Computed values

r²SCAN predicts that PbNiO2 (Imma) has a magnetic moment per atom of 0.00 μ_B/atom.